| Crystal | Symmetry | Case | Functional | Remark | Result |
|---|---|---|---|---|---|
| a-Ga2O3 | - | Ga atom (bonded to 6 O; 2.67 Å from the defect) at interstitial H (charge +1; as a hydroxyl; nearest metals Ga at 2.5 Å, Ga at 2.7 Å, Ga at 2.8 Å, Ga at 2.8 Å and Ga at 2.8 Å) | HSE06 on r2SCAN geometries | such values missed their lab check; a learned potential made the glass | NQCC C_Q for Ga-71 -13.5 MHz |
| trigonal tellurium | - | S_Te | r2SCAN+rVV10 with HSE06 band edges | this method missed its lab check | single stable charge state of the dopant 0.00 e |
| Si(001)-(2×1):H at an in-plane strain of +1.5% | - | reaction SiH2(g) + H* → SiH3* (insertion in a surface bond) at a surface Si atom, 2.44 nm² cell | r2SCAN+rVV10 | not checked against measurements; a structure isn't fully relaxed | energy change on going from the separated reactants to the product -2.98 eV |
| free-standing θ-Al2O3(001) slab (C2/m) with 6 cation layers | - | indexed on a 11.8 × 2.9 × 5.6 Å cell, at -2% biaxial strain, bare | HSE06 on r2SCAN+rVV10 geometries | not checked against measurements | surface energy per unit area (mean of both faces, relative to the equally strained crystal) 2.18 J m-2; energy relative to the bulk α (corundum, R-3c) phase without strain 447.4 meV per cation; energy of the equally strained crystal that it was cut from relative to the bulk α (corundum, R-3c) phase without strain 74.4 meV per cation; vacuum-level difference ΔE_vac between the two sides (absolute value) 0.00 eV |
| rearranged a-Si3N4 slab with NH2 and NH species | - | one impact of a neutral 15 eV Ar atom, incident along the normal, aimed at a point 0.1 Å from the highest Si atom, on a line that passes 0.60 Å from H 0.7 Å above the top and 0.66 Å from N at the top, slab at 0 K, at the moment of the greatest force on the projectile | r2SCAN molecular dynamics | the total energy wasn't well conserved; one trajectory, not a mean; a learned potential made the glass | E_kin,proj 7.22 eV |
| diffusion of the Sc self-interstitial in bulk Al3Sc | - | - | r2SCAN+rVV10 | the same calculation in r2SCAN missed its lab check; the defect's lowest form includes an antisite, and might come apart; a path might leave an antisite behind | migration energy 0.80 eV |
| alpha-quartz silica | #154 | V_O, charge -1, spin 1/2, about C1 symmetry, nucleus: O with 2 Si at 1.60 to 1.70 Å, 3.8 Å from the atom with the most spin | HSE06 | a lower, rearranged state exists | isotropic part of the ¹⁷O hyperfine tensor -64.7 MHz; electron–nuclear dipolar coupling constant T for ¹⁷O (A∥ = A_iso + 2T) -12.2 MHz; ¹⁷O quadrupole coupling constant -4.25 MHz; quadrupole asymmetry parameter 0.46; N↑ − N↓ in the atom's Voronoi cell 0.080 electrons; atomic s spin population ρs (PAW sphere) 0.007 electrons |
| isolated slab with 8 metal-atom layers built from bulk ferroelectric Pca21 ZrO2 in the (110) orientation | - | polar axis c, with 1 HCl taken up on each face per 37 Å² cell | r2SCAN+rVV10 | not checked against measurements | cation layer 1–2 spacing (surface layer = 1, avg. of both sides) 1.475 Å; cation layer 2–3 spacing (surface layer = 1, avg. of both sides) 2.120 Å; cation layer 3–4 spacing (surface layer = 1, avg. of both sides) 1.571 Å; cation layer 4–5 spacing (surface layer = 1, avg. of both sides) 2.075 Å |
| glassy SiO_x at x = 1.5 (Si44O66 structural model) | - | reaction Si-Si + HF → Si-F + H-Si of one molecule with one Si-Si bond, at one 2.34 Å bond picked as typical, with the attacked Si bonded to 2 O and 2 Si, and the leaving Si to 4 Si at angles of 96°, 97° and 104° to the bond | rev-vdW-DF2 on r2SCAN+rVV10 geometries | not checked against measurements; the glass is a bond-switching model | pre-reactive complex energy relative to the separated reactants (free molecule and empty glass) 0.00 eV |
| InEt3 adsorbed on hydroxylated wurtzite ZnO(10-10), with 3.0 terminal OH, 3.0 bridging OH and 3.0 H2O per nm² | - | coverage 0.75 per nm², intact | RPBE-D3//r2SCAN+rVV10 | not checked against measurements | binding energy to the surface (negative if bound) -1.08 eV |
| intermediate of the GaCl2(H2O)-NH2 + HF reaction (GaN cluster model, Ga–N cleavage, in water) | - | 3 further explicit waters, etchant at 1 mol/L, a path on which the metal first binds the new group; at this point: with the bond whole and a new group other than water on the metal | ωB97M-V/SMD//B3LYP-D4 | - | bond order (Wiberg) of the Ga–N linkage to the departing fragment 0.53; IAO partial charge of the central Ga 1.10 e; charge of the departing N atom in the intrinsic atomic orbital basis -0.80 e; Wiberg index of the Ga–F bond just formed 0.53 |
| the gas-phase dissociative electron attachment e⁻ + SiHMeCl2 → SiHMeCl⁻ + Cl | - | - | PBE0-D3(BJ)//ωB97X-D3(BJ) | not checked against measurements | thermochemical onset at 0 K 3.23 eV |